Computed values

crystal & space group & functional & result \\
\hline
Ca2RhIr4B4 & Fmmm & r²SCAN & ⟨V$_{Bader}$⟩(Ca) 12.6 Å³; ⟨V$_{Bader}$⟩(Rh) 18.2 Å³; ⟨V$_{Bader}$⟩(Ir) 18.9 Å³; ⟨V$_{Bader}$⟩(B) 8.3 Å³ \\
BaVOF4 & Pca21 & r2SCAN+U & ⟨V$_{Bader}$⟩(Ba) 23.2 Å³; ⟨V$_{Bader}$⟩(V) 6.7 Å³; ⟨V$_{Bader}$⟩(O) 13.2 Å³; ⟨V$_{Bader}$⟩(F) 13.4 Å³ \\